First-principles data

## rhombohedral Sc3S2 (R-3m, rhombohedral), +2.4% uniaxial strain along [0001]
PBEsol results
ρ0λ along c: 15.29 10⁻¹⁶ Ω m²
E(ε) − E(0): 3.881 meV per atom
stress along the uniaxial loading direction (positive for tension): 2.772 GPa

## tetragonal CaAuCuSi2 (I-4m2, tetragonal)
r2SCAN results
ρ0λ along c: 12.40 10⁻¹⁶ Ω m²

## tetragonal Mg2YSi2 (I4/mmm, tetragonal)
r2SCAN results
ρ0λ along c: 10.10 10⁻¹⁶ Ω m²

## tetragonal Ta3W2Nb (P4/mmm, tetragonal)
PBEsol results
ρ0λ along c: 8.503 10⁻¹⁶ Ω m²

## NbNiGe (P4/nmm), on the lattice of ZrNiGe
PBEsol results
ρ0λ along c: 13.60 10⁻¹⁶ Ω m²

## Ru3AgCu2 (P4/mmm)
PBEsol results
ρ0λ along c: 13.12 10⁻¹⁶ Ω m²
Hill-averaged Poisson ratio: 0.376
polycrystalline P-wave velocity: 5.245 km s⁻¹
transverse acoustic velocity vT in polycrystalline form: 2.335 km s⁻¹
θD from elastic constants: 330.6 K

## tetragonal CaZn3Al (I4mm, tetragonal), on the lattice of SrZn3Al
PBEsol results
ρ0λ along c: 10.69 10⁻¹⁶ Ω m²

## tetragonal YAg3P (P4mm, tetragonal)
r2SCAN results
ρ0λ along c: 19.43 10⁻¹⁶ Ω m²

## trigonal BaLaSi2Ge2 (P-3m1, trigonal)
r2SCAN results
ρ0λ along c: 33.87 10⁻¹⁶ Ω m²

## AlB2-type ZrB2 (P6/mmm)
r2SCAN+D3(BJ)-ATM results
ρ0λ along c: 24.09 10⁻¹⁶ Ω m²

## hexagonal ScTa3Zr2 (P-62m, hexagonal), on the lattice of ScHf3Zr2
PBEsol results
ρ0λ along c: 9.705 10⁻¹⁶ Ω m²

## Mo2Ru3 (I4/mmm)
PBEsol results
ρ0λ along c: 9.624 10⁻¹⁶ Ω m²

## tetragonal BaZnSnSi2 (I-4m2, tetragonal)
PBEsol results
ρ0λ along c: 71.87 10⁻¹⁶ Ω m²

## tetragonal Y2AuO2 (I4/mmm, tetragonal)
r2SCAN results
ρ0λ along c: 1917 10⁻¹⁶ Ω m²

## Sn3Cu2In (P-6m2), on the lattice of Ag3Cu2In
PBEsol results
ρ0λ along c: 10.40 10⁻¹⁶ Ω m²

## rhombohedral WCu5 (R32, rhombohedral)
PBEsol results
remark: doubtful: the cells may be in different spin or electronic states, so their differences needn't come from the stated change
ρ0λ along c: 11.78 10⁻¹⁶ Ω m²

## hexagonal LaZnGa (P6_3/mmc, hexagonal)
r2SCAN results
ρ0λ along c: 35.71 10⁻¹⁶ Ω m²

## CaAl3Zn (I4mm), on the lattice of CaMg3Zn
PBEsol results
ρ0λ along c: 30.20 10⁻¹⁶ Ω m²

## hexagonal MgZn5 (P-6m2, hexagonal)
r2SCAN results
ρ0λ along c: 11.61 10⁻¹⁶ Ω m²

## rhombohedral Zr2SnN (R3m, rhombohedral)
r2SCAN results
remark: doubtful
ρ0λ along c: 33.18 10⁻¹⁶ Ω m²

## tetragonal W4Ru (I4/mmm, tetragonal)
r2SCAN results
ρ0λ along c: 7.057 10⁻¹⁶ Ω m²

## tetragonal LaRuCuB2 (I-4m2, tetragonal)
r2SCAN results
ρ0λ along c: 10.55 10⁻¹⁶ Ω m²

## rhombohedral Ta2VC2 (R-3m, rhombohedral)
r2SCAN results
ρ0λ along c: 10.56 10⁻¹⁶ Ω m²

## LaTi3 (P-6m2)
PBEsol results
ρ0λ along c: 22.21 10⁻¹⁶ Ω m²